DFT results

With PBEsol ΔSCF on r2SCAN+rVV10 geometries, we obtain for a surface Si atom (bonded to 2 H and 2 Si; 0.1 Å above the adsorbate-free surface's top heavy atom) beside adsorbed atomic H on Si(100)-(2×1), with one H on each dimer atom (coverage 0.85 per nm²) (remark: its lab check passed, but had no case like this; a bond of the surface opens) an E_B(Si 2p3/2) (adsorbate-free surface E_vac = 0, calibrated to one experimental line) of 104.32 eV and a XPS chemical shift of Si 2p3/2 from the substrate component of 0.33 eV. With HSE06 ΔSCF on r2SCAN+rVV10 geometries, we obtain for a C atom (in C10H14InO4; bonded to 3 H and C; one of 4 alike) of the adsorbed product of the step O-H* + In(acac)3 → O-In(acac)2* + Hacac on hydroxylated wurtzite ZnO(0001) surface with 5.6 OH per nm² in bridge sites (areal coverage of 0.92 per square nanometer) (remark: its lab check passed, but had no case like this; the slab has an unscreened polarization field; the slab's own field lowers the top's lines by roughly 0.2 eV against the substrate's; the product may have lower forms) an E_B(C 1s) (adsorbate-free surface E_vac = 0, calibrated to one experimental line) of 289.17 eV.